DFT results

According to r²SCAN+rVV10, MnCuSe2 (P-4m2) has a cell volume per atom of 21 Å^3/atom.